Formula  Space group  Method  Computed energy gap [eV]
LiSrIrH6  F-43m  TPSS  3.62